{"compound": "OsRh7Ge4", "space_group": "Pm, no. 6", "method": "r²SCAN", "formation energy [eV per atom]": -0.35}
{"compound": "AgCd2GaO4", "space_group": "I-42m, no. 121", "method": "r²SCAN", "volume [Å³ per atom]": 14.8}
{"compound": "Li2PtAl2", "space_group": "R-3m, no. 166", "method": "r²SCAN", "bulk modulus [GPa]": 86}
{"compound": "Th3PaC4", "space_group": "Cm, no. 8", "method": "r²SCAN", "bulk modulus [GPa]": 99}
{"compound": "Sr5(AsO4)3F", "space_group": "P63/m", "method": "HSE", "theoretical least direct gap [eV]": 6.13}
{"compound": "Cd2GaTaN4", "space_group": "I-42m, no. 121", "method": "r²SCAN", "bulk modulus [GPa]": 153}
{"compound": "UReB4", "space_group": "P-6", "method": "r²SCAN", "remark": "the magnetic order is undecided", "largest atomic moment [μB]": 1.60, "magnetisation [T]": 0.00, "size of the spin polarisation at Fermi level [%]": 0.00, "lead of parallel spins over the best other order [meV per magnetic atom]": -4}
{"compound": "KNO3", "space_group": "R-3c, no. 167", "system": "(01-18) surface", "method": "r²SCAN+rVV10", "remark": "perhaps lowered by a distortion", "surface energy [J/m²]": 0.14}
{"compound": "La4Ir11", "space_group": "P-3m1", "method": "r²SCAN", "magnetic moment [μB per atom]": 0.00}
{"compound": "EuZr6WO16", "space_group": "P1", "method": "PBE0", "theoretical band gap [eV]": 1.79}
{"compound": "V2Ag6C", "space_group": "R-3m, no. 166", "method": "r²SCAN", "formation energy [eV per atom]": -0.11}
{"compound": "PaBO4", "space_group": "I41/amd, no. 141", "method": "r²SCAN", "magnetic moment [μB per atom]": 0.00}